Relaxed structures from a DFT study of these cases:
- C on O's site with added H near the interface of amorphous Al2O3 on bixbyite In2O3(001)
- C on O's site near the interface of amorphous Al2O3 on bixbyite In2O3(001)

They can include metastable forms and reference structures, such as a clean host or a free molecule. Learned potentials proposed many of the starting structures, and made any amorphous part.

A periodic cell (Al44CIn48O137, charge +2, net moment 2 μB), relaxed in r2SCAN:
230
Lattice="10.1571 0 0 0 10.1571 0 0 0 26.5713" pbc="T T T"
O 6.559 4.074 0.071
O 1.998 4.545 0.26
O 3.911 9.466 0.318
In 2.7 7.774 0.93
In 0.237 9.837 1.041
In 7.911 2.711 1.085
In 0.115 4.976 1.051
In 7.626 7.765 1.123
In 5.315 0.577 1.221
In 2.733 2.803 1.205
In 5.364 5.442 1.226
O 9.34 1.255 2.056
O 1.224 6.451 2.117
O 6.335 9.11 2.107
O 4.233 4.039 2.196
O 4.029 6.8 2.311
O 8.772 4.149 2.445
O 9.098 8.673 2.439
O 1.747 9.177 2.378
O 3.69 1.349 2.508
O 6.811 6.349 2.492
O 6.534 1.758 2.587
O 1.403 3.646 2.655
In 7.852 0.138 3.283
In 2.679 5.26 3.28
In 10.002 2.69 3.637
In 0.506 7.779 3.611
In 5.54 7.772 3.63
In 4.945 2.688 3.718
In 2.687 0.172 3.94
In 7.82 5.242 4.011
O 4.03 8.748 4.72
O 8.767 1.283 4.83
O 1.373 1.718 4.792
O 6.464 3.7 4.782
O 9.132 6.83 4.765
O 6.82 9.212 4.823
O 3.68 4.158 4.871
O 1.756 6.372 4.861
O 4.12 1.355 5.24
O 9.23 4.052 5.221
O 6.35 6.46 5.203
O 1.274 9.13 5.167
In 5.25 9.984 6.147
In 0.183 0.514 6.163
In 2.707 2.72 6.165
In 7.797 2.717 6.159
In 5.245 4.919 6.172
In 0.176 5.616 6.167
In 2.693 7.813 6.158
In 7.789 7.796 6.153
O 6.354 1.381 7.138
O 1.286 4.08 7.148
O 4.127 6.462 7.138
O 9.233 9.135 7.151
O 6.818 4.148 7.517
O 8.77 6.387 7.531
O 3.668 9.219 7.519
O 1.73 1.311 7.557
O 9.129 1.755 7.584
O 4.031 3.678 7.641
O 1.378 6.882 7.645
O 6.447 8.768 7.578
In 7.79 0.183 8.292
In 2.705 5.278 8.321
In 5.604 2.736 8.689
In 0.478 2.762 8.67
In 4.924 7.778 8.662
In 9.975 7.805 8.729
In 2.698 0.182 9.049
In 7.793 5.264 9.034
O 6.452 6.832 9.827
O 6.9 1.331 9.872
O 4.071 1.731 9.913
O 9.128 3.698 9.858
O 1.68 4.263 9.912
O 3.702 6.326 9.91
O 8.69 9.224 9.889
O 1.329 8.81 10.042
O 1.27 1.439 10.304
O 6.37 4.069 10.28
O 9.221 6.475 10.323
O 4.118 9.116 10.255
In 5.401 0.45 11.077
In 2.691 2.868 11.104
In 5.284 5.605 11.242
In 2.732 7.698 11.172
In 10.14 10.134 11.151
In 7.779 2.772 11.265
In 0.13 4.935 11.29
In 7.772 7.765 11.271
O 4.141 4.009 12.165
O 6.332 9.105 12.201
O 9.136 1.411 12.39
O 1.244 6.53 12.418
C 2.865 0.1 12.587
O 3.69 1.027 12.641
O 6.368 1.781 12.605
O 8.764 4.145 12.636
O 6.777 6.37 12.637
O 9.205 8.821 12.618
O 1.388 3.65 12.697
O 4 6.851 12.677
O 1.671 0.069 12.878
In 7.676 0.122 13.393
In 2.708 5.277 13.434
In 4.973 2.83 13.781
In 10.039 2.726 13.883
In 0.327 7.745 13.926
In 5.479 7.731 13.928
In 7.833 5.279 14.151
O 3.673 4.053 14.797
O 8.824 6.973 14.88
O 6.905 9.012 14.884
O 4.072 8.963 15.027
O 6.622 3.614 15.081
O 8.392 1.215 15.21
O 0.807 1.299 15.309
O 5.475 1.346 15.266
O 9.294 4.098 15.308
O 6.036 6.163 15.32
In 2.026 9.443 15.29
O 2.265 6.175 15.433
Al 6.975 2.032 15.806
Al 7.943 8.097 15.919
Al 4.657 0.067 16.116
Al 9.633 0.6 16.329
Al 3.055 4.701 16.332
Al 6.027 4.764 16.335
O 1.519 3.736 16.425
O 3.046 0.764 16.517
Al 10.101 4.603 16.757
O 9.218 9.087 16.778
Al 1.784 1.987 16.867
Al 1.703 6.827 16.981
O 4.636 3.981 17.128
O 0.032 6.34 17.216
O 7.492 4.808 17.414
O 7.183 7.612 17.403
O 7.232 2.008 17.546
O 5.588 9.828 17.535
O 0.399 1.166 17.739
O 2.82 5.777 17.831
O 1.472 8.373 17.863
Al 9.821 8.141 18.329
O 9.726 3.84 18.38
Al 7.644 6.267 18.416
O 2.42 2.746 18.504
Al 7.966 3.36 18.484
Al 4.149 3.157 18.624
Al 5.849 8.227 18.567
Al 6.434 0.756 18.73
O 4.108 7.917 18.871
O 4.934 1.709 19.346
O 6.193 6.517 19.329
Al 2.582 8.663 19.284
Al 0.692 0.7 19.44
Al 1.086 3.574 19.433
Al 3.39 6.151 19.509
O 8.929 6.94 19.456
O 6.754 9.359 19.62
O 9.699 9.489 19.584
O 2.391 0.194 19.745
O 6.874 3.859 19.726
O 4.293 4.496 19.733
O 7.679 1.416 19.972
O 2.074 7.289 20.247
O 0.319 2.203 20.299
O 1.879 4.839 20.345
Al 5.957 5.289 20.607
Al 8.187 9.819 20.674
Al 3.953 0.967 20.794
Al 6.54 2.543 20.956
O 4.324 6.299 21.192
Al 8.595 6.782 21.276
O 3.129 2.43 21.535
Al 3.738 4.169 21.495
O 5.577 1.206 21.729
Al 9.351 2.276 21.718
O 7.337 5.662 21.697
Al 1.667 6.159 21.666
O 5.491 3.93 21.828
O 7.9 8.363 21.799
O 3.75 9.494 21.754
O 9.183 0.517 22.002
O 10.065 6.107 22.024
O 7.814 2.946 22.107
Al 4.021 7.728 22.216
O 0.209 3.406 22.616
O 2.584 4.654 22.76
O 2.416 7.355 22.838
O 1.492 0.961 22.921
Al 1.888 2.844 22.881
Al 6.957 4.227 23.108
Al 2.939 10.149 23.194
Al 0.022 0.044 23.403
Al 6.966 8.288 23.364
Al 5.75 1.174 23.489
Al 9.959 4.975 23.452
O 5.241 7.759 23.494
O 0.126 8.542 23.931
O 6.933 10.022 23.972
O 4.119 0.92 24.098
O 6.138 5.413 24.14
O 6.19 2.728 24.15
O 8.433 4.659 24.182
O 7.976 7.352 24.43
Al 1.773 7.698 24.541
O 1.763 3.105 24.647
O 0.895 5.862 24.561
O 2.505 9.351 24.644
O 9.524 1.057 24.757
Al 4.861 6.369 24.893
Al 2.39 4.869 25.146
Al 7.488 5.772 25.291
Al 7.956 0.363 25.368
O 4.171 4.598 25.354
O 3.163 6.809 25.413
Al 9.465 7.763 25.392
Al 0.513 2.24 25.573
Al 5.32 3.268 25.583
Al 3.252 0.473 25.742
O 6.048 6.754 26.275
O 0.903 8.065 26.3
O 8.637 9.155 26.286
O 4.258 2.008 26.412
O 1.622 1.153 26.526
O 6.965 1.204 26.485
O 9.634 3.236 26.526
O 8.817 6.341 26.537

A periodic cell (Al44CIn48O137, charge +2, net moment 2 μB), relaxed in r2SCAN:
230
Lattice="10.1571 0 0 0 10.1571 0 0 0 26.5713" pbc="T T T"
O 6.536 4.072 0.084
O 1.996 4.539 0.278
O 3.908 9.483 0.335
In 2.704 7.785 0.938
In 0.24 9.844 1.048
In 7.907 2.719 1.092
In 0.112 4.985 1.069
In 7.629 7.773 1.131
In 5.319 0.589 1.231
In 2.733 2.802 1.227
In 5.376 5.452 1.249
O 9.344 1.262 2.065
O 1.229 6.459 2.132
O 6.336 9.117 2.117
O 4.234 4.05 2.211
O 4.033 6.813 2.326
O 1.75 9.189 2.396
O 3.696 1.356 2.529
O 8.769 4.154 2.458
O 6.819 6.36 2.511
O 9.103 8.68 2.452
O 6.537 1.766 2.601
O 1.407 3.655 2.674
In 7.856 0.145 3.289
In 2.686 5.271 3.292
In 10.005 2.693 3.645
In 0.515 7.791 3.628
In 5.542 7.783 3.643
In 4.952 2.699 3.735
In 2.693 0.177 3.964
In 7.825 5.248 4.029
O 8.774 1.288 4.841
O 1.377 1.726 4.806
O 6.472 3.71 4.798
O 9.141 6.833 4.775
O 4.037 8.75 4.755
O 6.822 9.22 4.83
O 3.689 4.174 4.889
O 1.772 6.385 4.879
O 9.244 4.055 5.233
O 6.347 6.47 5.222
O 1.287 9.134 5.198
O 4.128 1.364 5.26
In 0.186 0.525 6.18
In 2.71 2.737 6.176
In 7.811 2.718 6.171
In 5.25 4.931 6.202
In 0.198 5.614 6.175
In 2.708 7.814 6.198
In 7.791 7.808 6.159
In 5.262 9.989 6.163
O 6.373 1.378 7.143
O 9.22 9.149 7.147
O 1.298 4.089 7.185
O 4.14 6.47 7.22
O 6.825 4.134 7.519
O 8.786 6.394 7.518
O 1.745 1.321 7.557
O 9.137 1.76 7.612
O 6.46 8.778 7.601
O 3.687 9.241 7.563
O 4.043 3.688 7.652
O 1.396 6.866 7.666
In 7.791 0.197 8.345
In 2.72 5.271 8.385
In 0.515 2.747 8.701
In 5.591 2.686 8.687
In 4.929 7.837 8.711
In 9.982 7.83 8.7
In 7.829 5.243 9.002
In 2.722 0.244 9.074
O 6.474 6.816 9.787
O 6.804 1.26 9.925
O 4.051 1.784 9.935
O 9.142 3.692 9.852
O 1.345 8.838 9.912
O 8.767 9.269 9.904
O 1.74 4.217 9.968
O 3.711 6.395 10.025
O 6.391 4.015 10.234
O 1.271 1.448 10.321
O 9.24 6.477 10.297
O 4.099 9.167 10.356
In 5.325 5.518 11.135
In 7.779 2.706 11.219
In 0.147 4.938 11.25
In 2.662 7.802 11.155
In 7.783 7.819 11.185
In 5.233 0.556 11.306
In 2.696 2.803 11.281
In 0.116 10.085 11.251
O 6.365 9.127 12.235
O 4.073 4.277 12.286
O 9.149 1.412 12.354
O 1.355 6.571 12.35
O 6.737 6.334 12.544
O 6.405 1.832 12.647
O 8.699 4.174 12.583
O 9.195 8.729 12.583
O 1.292 3.721 12.734
O 3.569 1.463 12.783
O 3.765 7.961 13.259
In 7.759 0.132 13.393
In 2.54 5.242 13.557
In 4.891 2.799 13.839
In 9.867 2.82 13.865
In 0.28 7.625 13.946
In 5.878 7.673 13.915
In 2.099 0.418 13.994
In 7.795 5.235 14.149
C 3.476 8.825 14.171
O 3.724 4.274 14.918
O 8.723 6.966 14.894
O 7.021 9.054 14.932
O 0.62 9.359 14.978
O 6.638 3.522 15.103
O 1.851 6.63 15.139
O 5.585 1.225 15.221
O 8.536 1.18 15.194
O 0.895 1.712 15.164
O 6.04 6.048 15.249
O 4.262 8.806 15.192
O 9.273 4.208 15.313
Al 7.073 1.929 15.794
Al 7.991 8.122 16.024
Al 9.935 0.311 16.088
Al 4.596 0.195 16.203
O 3.11 1.061 16.22
Al 6.059 4.691 16.33
O 1.522 3.923 16.457
Al 3.148 4.611 16.532
Al 1.781 2.095 16.756
Al 10.066 4.695 16.774
Al 1.654 6.999 16.861
O 9.12 9.076 16.983
O 4.699 3.918 17.198
O 0.028 6.405 17.256
O 7.493 4.815 17.425
O 7.024 7.551 17.351
O 7.2 2.002 17.547
O 0.524 1.086 17.571
O 2.901 5.972 17.637
O 5.493 9.852 17.593
O 1.464 8.413 17.927
O 9.709 3.832 18.347
O 2.439 2.798 18.435
Al 7.608 6.287 18.417
Al 9.848 8.156 18.4
Al 7.952 3.35 18.474
Al 5.826 8.229 18.59
Al 6.467 0.752 18.733
Al 4.177 3.111 18.682
O 4.106 7.922 18.931
Al 0.737 0.705 19.312
Al 2.581 8.688 19.307
O 4.965 1.698 19.396
Al 1.069 3.583 19.381
O 6.191 6.532 19.377
Al 3.346 6.171 19.474
O 8.889 6.964 19.465
O 6.815 9.352 19.583
O 9.758 9.516 19.638
O 2.442 0.236 19.721
O 6.854 3.851 19.722
O 4.259 4.513 19.712
O 7.698 1.425 19.988
O 0.326 2.185 20.219
O 1.832 4.916 20.203
O 2.077 7.323 20.277
Al 5.957 5.291 20.618
Al 8.226 9.819 20.675
Al 3.948 0.958 20.814
Al 6.526 2.533 20.96
O 4.298 6.269 21.208
Al 8.579 6.784 21.283
O 3.129 2.453 21.515
Al 3.75 4.199 21.491
Al 9.33 2.267 21.642
Al 1.656 6.163 21.647
O 7.332 5.655 21.716
O 5.574 1.196 21.75
O 5.484 3.927 21.826
O 7.895 8.368 21.806
O 3.738 9.491 21.768
O 9.174 0.529 22.018
O 10.058 6.112 22.019
O 7.807 2.947 22.099
Al 4.005 7.717 22.215
O 0.189 3.4 22.546
O 2.51 4.671 22.662
Al 1.862 2.851 22.842
O 1.499 0.97 22.929
O 2.408 7.351 22.853
Al 6.971 4.225 23.11
Al 2.937 10.149 23.211
Al 0.02 0.064 23.407
Al 9.972 4.963 23.435
Al 6.961 8.291 23.369
Al 5.753 1.173 23.505
O 5.236 7.747 23.493
O 0.126 8.561 23.944
O 6.927 10.018 23.993
O 4.118 0.926 24.112
O 6.196 2.728 24.159
O 8.448 4.659 24.184
O 6.147 5.402 24.155
O 7.973 7.357 24.437
Al 1.771 7.704 24.547
O 1.718 3.15 24.613
O 0.888 5.87 24.565
O 2.507 9.354 24.662
O 9.523 1.067 24.773
Al 4.857 6.365 24.892
Al 2.364 4.885 25.173
O 4.142 4.593 25.292
Al 7.498 5.776 25.29
Al 7.958 0.367 25.378
O 3.159 6.814 25.438
Al 9.465 7.771 25.396
Al 0.506 2.26 25.573
Al 5.306 3.284 25.573
Al 3.252 0.485 25.752
O 6.042 6.751 26.282
O 0.9 8.072 26.316
O 8.637 9.158 26.298
O 4.256 2.023 26.421
O 1.625 1.178 26.524
O 6.971 1.202 26.502
O 9.631 3.249 26.541
O 8.816 6.346 26.546

A periodic cell (Al44CIn48O137, charge +2, net moment 2 μB), relaxed in r2SCAN:
230
Lattice="10.1571 0 0 0 10.1571 0 0 0 26.5713" pbc="T T T"
O 6.542 4.082 0.075
O 1.997 4.547 0.261
O 3.91 9.487 0.33
In 2.711 7.787 0.919
In 0.117 4.996 1.045
In 0.243 9.843 1.029
In 7.912 2.726 1.073
In 7.625 7.778 1.116
In 5.322 0.598 1.217
In 2.735 2.813 1.208
In 5.371 5.461 1.236
O 9.351 1.267 2.049
O 1.235 6.464 2.12
O 6.337 9.126 2.105
O 4.234 4.062 2.201
O 4.036 6.828 2.328
O 8.775 4.163 2.441
O 9.106 8.686 2.439
O 1.758 9.197 2.385
O 3.703 1.369 2.519
O 6.818 6.369 2.497
O 6.54 1.778 2.589
O 1.415 3.666 2.663
In 7.863 0.157 3.263
In 2.687 5.284 3.279
In 10.007 2.708 3.62
In 0.528 7.804 3.605
In 5.548 7.798 3.632
In 4.957 2.711 3.718
In 2.697 0.195 3.945
In 7.833 5.262 4.003
O 8.772 1.307 4.818
O 1.384 1.747 4.784
O 6.474 3.727 4.781
O 9.155 6.848 4.753
O 4.052 8.778 4.767
O 6.836 9.238 4.807
O 3.699 4.193 4.878
O 1.781 6.405 4.869
O 9.247 4.075 5.215
O 6.367 6.485 5.2
O 1.3 9.155 5.183
O 4.125 1.384 5.255
In 0.185 0.549 6.141
In 7.811 2.745 6.149
In 7.819 7.821 6.127
In 5.28 10.02 6.143
In 2.712 2.768 6.154
In 5.263 4.951 6.176
In 0.193 5.64 6.158
In 2.712 7.839 6.183
O 6.374 1.408 7.126
O 9.257 9.162 7.137
O 1.307 4.127 7.155
O 4.167 6.506 7.165
O 1.718 1.371 7.528
O 6.832 4.171 7.51
O 8.784 6.407 7.516
O 6.487 8.794 7.532
O 9.145 1.788 7.571
O 1.399 6.908 7.646
O 3.69 9.257 7.623
O 4.043 3.712 7.655
In 7.82 0.209 8.283
In 2.735 5.325 8.341
In 0.483 2.808 8.667
In 5.62 2.756 8.681
In 4.998 7.833 8.673
In 9.985 7.824 8.712
In 2.636 0.272 9.021
In 7.805 5.278 9.03
O 6.943 1.384 9.834
O 6.484 6.836 9.83
O 4.072 1.669 9.884
O 9.127 3.71 9.857
O 1.734 4.275 9.913
O 3.719 6.484 9.923
O 8.73 9.241 9.88
O 1.413 8.86 9.991
O 1.263 1.471 10.318
O 6.354 4.093 10.273
O 9.25 6.482 10.295
In 5.454 0.405 10.995
In 2.726 2.878 11.147
In 2.592 7.633 11.247
In 10.156 10.133 11.17
In 7.759 2.78 11.282
In 0.121 4.909 11.282
In 5.287 5.642 11.271
In 7.812 7.761 11.286
O 3.385 9.665 11.838
O 4.159 4.065 12.198
O 6.353 9.095 12.175
O 9.142 1.407 12.389
O 1.192 6.499 12.369
O 6.33 1.749 12.557
O 8.731 4.151 12.636
O 6.787 6.389 12.635
O 9.274 8.777 12.621
O 1.37 3.697 12.684
O 3.983 6.863 12.693
C 3.059 0.272 12.794
O 3.486 1.478 12.76
In 7.692 0.1 13.415
In 2.682 5.298 13.466
In 4.985 2.83 13.828
In 10.02 2.77 13.902
In 0.227 7.503 13.994
In 5.454 7.698 13.993
In 7.779 5.262 14.173
In 2.335 10.015 14.783
O 3.703 4.182 14.854
O 6.896 8.98 14.881
O 8.698 6.94 14.988
O 6.67 3.532 15.106
O 1.867 6.505 15.146
O 8.524 1.103 15.216
O 5.606 1.258 15.212
O 0.935 1.511 15.224
O 4.101 8.899 15.183
O 9.303 4.159 15.31
O 5.951 6.033 15.254
O 0.618 9.086 15.272
Al 7.103 1.938 15.813
Al 7.874 8.115 16.023
Al 4.724 0.076 16.164
Al 9.882 0.26 16.165
Al 6.037 4.693 16.34
O 3.197 0.996 16.416
Al 3.124 4.627 16.449
O 1.535 3.845 16.455
Al 1.791 2.043 16.821
Al 10.1 4.673 16.769
Al 1.659 7.007 16.84
O 8.99 9.068 17.042
O 4.661 3.908 17.163
O 0.051 6.383 17.261
O 7.477 4.803 17.426
O 6.953 7.502 17.358
O 0.507 1.043 17.625
O 7.226 2.005 17.562
O 2.89 5.952 17.625
O 5.594 9.84 17.599
O 1.444 8.407 17.936
O 9.723 3.827 18.355
Al 7.577 6.268 18.426
Al 9.824 8.129 18.398
O 2.422 2.759 18.481
Al 7.965 3.359 18.478
Al 5.823 8.228 18.613
Al 4.162 3.098 18.656
Al 6.495 0.744 18.752
O 4.099 7.921 18.933
Al 2.567 8.671 19.307
Al 0.724 0.677 19.362
O 4.974 1.7 19.396
Al 1.068 3.561 19.406
O 6.184 6.531 19.416
Al 3.356 6.16 19.452
O 8.871 6.935 19.461
O 6.799 9.341 19.634
O 6.875 3.851 19.735
O 4.27 4.503 19.689
O 9.751 9.478 19.668
O 2.432 0.213 19.75
O 7.707 1.411 20.01
O 0.312 2.17 20.244
O 1.859 4.872 20.247
O 2.072 7.292 20.265
Al 5.949 5.272 20.629
Al 8.222 9.797 20.697
Al 3.945 0.952 20.807
Al 6.514 2.525 20.958
O 4.279 6.246 21.211
Al 8.57 6.762 21.281
O 3.119 2.443 21.515
Al 3.721 4.198 21.468
Al 1.658 6.152 21.647
Al 9.311 2.253 21.654
O 7.324 5.638 21.735
O 5.564 1.188 21.752
O 5.464 3.915 21.822
O 7.901 8.344 21.822
O 3.745 9.477 21.773
O 9.165 0.515 22.037
O 10.055 6.094 22.013
O 7.79 2.933 22.11
Al 4.002 7.704 22.207
O 0.18 3.383 22.562
O 2.515 4.659 22.695
Al 1.86 2.837 22.843
O 2.403 7.346 22.849
O 1.499 0.956 22.93
Al 6.962 4.219 23.107
Al 2.94 10.137 23.207
Al 0.024 0.051 23.41
Al 9.964 4.953 23.432
Al 6.957 8.276 23.371
Al 5.748 1.167 23.502
O 5.231 7.731 23.49
O 0.123 8.547 23.944
O 6.919 10.007 23.993
O 4.115 0.917 24.114
O 6.192 2.719 24.161
O 8.443 4.648 24.187
O 6.139 5.388 24.163
O 7.966 7.345 24.444
Al 1.767 7.699 24.54
O 1.727 3.13 24.617
O 0.878 5.864 24.565
O 2.499 9.351 24.663
O 9.526 1.054 24.778
Al 4.854 6.366 24.884
Al 2.362 4.872 25.144
O 4.14 4.598 25.304
Al 7.494 5.761 25.292
Al 7.955 0.359 25.37
O 3.158 6.819 25.433
Al 9.463 7.758 25.39
Al 0.506 2.252 25.568
Al 5.306 3.292 25.564
Al 3.251 0.484 25.744
O 6.036 6.758 26.278
O 0.896 8.068 26.316
O 8.635 9.15 26.29
O 4.259 2.028 26.417
O 1.627 1.175 26.526
O 6.979 1.2 26.5
O 9.637 3.25 26.532
O 8.814 6.339 26.547

A periodic cell (Al44CIn48O137, charge +1, net moment 1 μB), relaxed in r2SCAN:
230
Lattice="10.1571 0 0 0 10.1571 0 0 0 26.5713" pbc="T T T"
O 6.542 4.083 0.074
O 1.98 4.549 0.255
O 3.895 9.476 0.321
In 2.681 7.784 0.936
In 0.219 9.848 1.048
In 7.894 2.718 1.091
In 0.1 4.981 1.061
In 7.612 7.772 1.129
In 5.298 0.587 1.228
In 2.715 2.812 1.212
In 5.349 5.451 1.232
O 9.32 1.264 2.057
O 1.207 6.462 2.115
O 6.318 9.117 2.106
O 4.216 4.047 2.198
O 4.011 6.807 2.308
O 8.749 4.158 2.448
O 9.081 8.683 2.442
O 1.729 9.186 2.378
O 3.669 1.357 2.51
O 6.794 6.358 2.494
O 6.513 1.768 2.589
O 1.377 3.659 2.652
In 7.831 0.146 3.292
In 2.661 5.269 3.287
In 9.98 2.699 3.647
In 0.485 7.784 3.618
In 5.518 7.782 3.636
In 4.923 2.695 3.729
In 2.664 0.179 3.949
In 7.795 5.248 4.021
O 4.002 8.753 4.717
O 8.743 1.293 4.832
O 1.351 1.726 4.788
O 6.441 3.707 4.789
O 9.106 6.835 4.766
O 6.791 9.22 4.822
O 3.657 4.163 4.872
O 1.732 6.38 4.854
O 4.097 1.362 5.24
O 9.205 4.056 5.224
O 6.321 6.465 5.202
O 1.246 9.136 5.167
In 0.158 0.521 6.174
In 2.683 2.724 6.178
In 7.768 2.723 6.174
In 5.217 4.927 6.188
In 0.152 5.619 6.173
In 2.667 7.816 6.168
In 7.758 7.803 6.16
In 5.22 9.989 6.16
O 6.323 1.389 7.145
O 4.1 6.47 7.148
O 9.193 9.144 7.143
O 1.261 4.082 7.153
O 1.705 1.315 7.543
O 6.79 4.154 7.525
O 8.73 6.385 7.527
O 3.637 9.23 7.509
O 9.097 1.76 7.59
O 4.006 3.69 7.643
O 1.34 6.864 7.621
O 6.417 8.773 7.58
In 7.754 0.192 8.315
In 2.677 5.285 8.347
In 5.571 2.744 8.708
In 0.446 2.775 8.676
In 4.891 7.793 8.678
In 9.936 7.804 8.713
In 2.661 0.187 9.055
In 7.758 5.272 9.052
O 6.422 6.843 9.834
O 6.845 1.331 9.89
O 4.027 1.742 9.899
O 9.093 3.711 9.866
O 1.659 4.257 9.929
O 3.659 6.357 9.924
O 1.289 8.789 9.911
O 8.666 9.237 9.894
O 4.106 9.127 10.239
O 1.201 1.468 10.261
O 6.337 4.081 10.293
O 9.188 6.482 10.323
In 5.313 0.477 11.114
In 2.653 2.836 11.143
In 0.015 10.118 11.141
In 2.681 7.764 11.18
In 7.75 2.769 11.271
In 0.11 4.951 11.296
In 5.245 5.63 11.257
In 7.743 7.789 11.273
O 4.106 4.044 12.164
O 6.295 9.13 12.211
O 2.153 9.841 12.169
O 9.147 1.414 12.393
O 1.222 6.552 12.401
O 6.333 1.781 12.61
O 8.73 4.15 12.641
O 6.759 6.393 12.64
O 9.205 8.834 12.597
O 3.512 1.304 12.73
O 1.352 3.682 12.713
O 3.977 6.911 12.686
C 2.725 0.34 13.097
In 7.675 0.131 13.379
In 2.698 5.31 13.416
In 4.899 2.789 13.795
In 9.999 2.763 13.894
In 0.36 7.809 13.938
In 5.471 7.739 13.966
In 7.825 5.306 14.155
O 3.703 4.13 14.801
O 8.858 6.987 14.874
O 6.943 9.011 14.871
In 2.153 9.606 15.026
O 6.612 3.59 15.082
O 8.395 1.218 15.217
O 5.471 1.304 15.281
O 0.797 1.368 15.307
O 9.293 4.144 15.325
O 6.077 6.159 15.323
O 4.138 8.81 15.264
O 2.221 6.19 15.413
Al 6.963 2.013 15.811
Al 7.969 8.102 15.916
Al 4.652 0.053 16.185
Al 9.662 0.597 16.312
Al 3.05 4.749 16.326
Al 6.018 4.747 16.315
O 1.533 3.769 16.447
O 3.062 0.811 16.519
Al 10.128 4.656 16.755
O 9.234 9.094 16.782
Al 1.788 2.008 16.861
Al 1.729 6.915 16.946
O 4.626 3.993 17.131
O 0.058 6.392 17.231
O 7.474 4.831 17.413
O 7.184 7.641 17.403
O 7.231 2.027 17.559
O 5.606 9.859 17.59
O 0.404 1.183 17.734
O 2.846 5.852 17.808
O 1.475 8.408 17.9
Al 9.84 8.143 18.327
O 9.727 3.879 18.376
Al 7.634 6.29 18.409
O 2.417 2.757 18.519
Al 7.965 3.4 18.463
Al 4.143 3.171 18.622
Al 5.859 8.257 18.582
Al 6.456 0.78 18.759
O 4.122 7.954 18.912
O 6.191 6.536 19.336
Al 2.582 8.687 19.298
Al 0.696 0.713 19.427
O 4.947 1.743 19.372
Al 1.079 3.588 19.428
Al 3.412 6.191 19.495
O 8.921 6.949 19.458
O 6.769 9.372 19.648
O 9.706 9.499 19.594
O 6.885 3.872 19.732
O 4.291 4.52 19.723
O 2.396 0.219 19.764
O 7.688 1.427 20.004
O 0.309 2.214 20.291
O 1.876 4.845 20.347
O 2.087 7.303 20.262
Al 5.956 5.298 20.604
Al 8.201 9.824 20.685
Al 3.943 0.986 20.799
Al 6.526 2.555 20.957
O 4.323 6.305 21.2
Al 8.589 6.789 21.272
O 3.12 2.45 21.54
Al 3.72 4.195 21.483
O 5.564 1.219 21.74
Al 9.328 2.285 21.699
O 7.33 5.673 21.704
Al 1.663 6.169 21.662
O 5.478 3.943 21.823
O 7.907 8.368 21.811
O 3.744 9.507 21.764
O 9.181 0.529 22.014
O 10.06 6.116 22.021
O 7.796 2.955 22.117
Al 4.011 7.739 22.215
O 0.191 3.413 22.606
O 2.57 4.67 22.761
O 2.408 7.365 22.843
O 1.488 0.973 22.928
Al 1.873 2.857 22.874
Al 6.944 4.239 23.107
Al 2.934 0.003 23.2
Al 0.018 0.058 23.41
Al 9.949 4.983 23.447
Al 6.959 8.296 23.365
Al 5.742 1.185 23.495
O 5.232 7.769 23.496
O 0.115 8.555 23.936
O 6.924 10.03 23.976
O 4.113 0.927 24.109
O 6.126 5.422 24.142
O 6.175 2.74 24.155
O 8.423 4.671 24.183
O 7.963 7.361 24.436
Al 1.761 7.708 24.542
O 1.743 3.12 24.641
O 0.878 5.874 24.561
O 2.492 9.362 24.648
O 9.514 1.067 24.765
Al 4.848 6.378 24.894
Al 2.373 4.88 25.143
Al 7.476 5.781 25.294
Al 7.945 0.372 25.372
O 4.155 4.607 25.35
O 3.15 6.818 25.415
Al 9.453 7.771 25.396
Al 0.499 2.254 25.576
Al 5.304 3.279 25.586
Al 3.238 0.484 25.747
O 6.033 6.761 26.276
O 0.89 8.074 26.301
O 8.624 9.163 26.289
O 4.243 2.019 26.416
O 1.609 1.166 26.526
O 6.95 1.212 26.486
O 9.616 3.246 26.528
O 8.803 6.35 26.541
